Simulation summary

## orthorhombic strontium nickel hydride Sr2NiH6 (Cmce)
r2SCAN meta-GGA results
nearest-neighbour Ni–H distance: 1.53 Å
nearest-neighbour Sr–H distance: 2.41 Å

## HfCuSi (P4/nmm)
r2SCAN meta-GGA results
theoretical electronic band gap Eg with SOC included: 0.00 eV